DFT results

The recoil ejection of H2O from the surface of rearranged form of amorphous Al2O3 with OH, then modified (added HF: 5.4 per nm²) (kick along the outward normal to the group H2O as a whole, which has no covalent bonds to the surface and whose O lies 0.96 Å below the highest atom, 1.11 nm² cell at 0 K, one trajectory after a recoil of 1.136 eV) was studied in r²SCAN molecular dynamics (remark: may be off, as the trajectory didn't conserve energy well; a learned potential made the glass), where its maximum restoring force on H2O equals 0.64 eV/Å, its outward z-displacement of H2O at the point of maximum force equals 0.35 Å, its ejection angle from the surface normal as the H2O clears the surface equals 15 degrees, its lateral KE of the ejected H2O as it comes clear equals 0.02 eV, its kinetic part of the H2O rovibrational energy at escape equals 0.03 eV and its kinetic energy Ek of the slab as the H2O comes free of the surface equals 0.06 eV.